First-principles data

BaSeS in Cc, As substituting for S, 1 in 8 / DFT (PBE) / net spin moment of the cell: 0.999 μB / largest spin moment on one atom: 0.244 μB
ordered CdS0.8Se0.2 in R3m, #160, (11-20) surface plane, 4.2 Å thick film / DFT (PBE) / electron affinity: 3.90 eV
Cu3Al2 in C2/m, (001) surface, 15.5 Å film / DFT (LDA) / work function: 4.64 eV
NiBiP in Pca21, #29, (100) surface plane, 12.0 Å thick film / DFT (PBE) / density of states within about 0.2 eV of the Fermi level: 0.390 states/eV per atom
BiSb3Se2Te4 in Cm, #8, neutral vacancy on the antimony sublattice (V_Sb) (site 3 of 3), 30-atom cell, chemical potentials of the pure elements / revPBE+D3(BJ) (remark: doubtful: it includes the strain energy of another functional's geometry) / formation energy: 2.42 eV
HfSTe in P-6m2, neutral Te-on-S antisite, 24-atom cell / PBE+D3(BJ) / density of states within about 0.4 eV of the Fermi level: 0.545 states/eV per atom
Al3N2As, (100) surface slab, film thickness ~10 Å, plane indexed on the ordered lattice, Sb replacing the outermost As atoms / HSEsol / computed smallest direct gap: 2.025 eV
C15 YIr2, cobalt-for-iridium substitution (Co_Ir), sublattice concentration 1/16 / DFT (PBEsol) / substitution energy: 0.63 eV